{"formula": "monoclinic hafnium oxide", "case": "nitrogen incorporated on the oxygen sublattice complexed with scandium incorporated on the hafnium sublattice (N_O–Sc_Hf), charge -1, spin 1/2, on the O site with 4 Hf at a mean 2.20 Å, about C1 symmetry, nucleus: Sc with 6 O at 2.02 to 2.24 Å and 1 N at 2.53 Å, part of the defect, 2.53 Å from the atom with the most spin", "xc": "DD-PBE0 on HSE06 geometries", "remark": "this charge is never the stable one", "site spin magnetisation (Voronoi-cell integration) [electrons]": 0.026}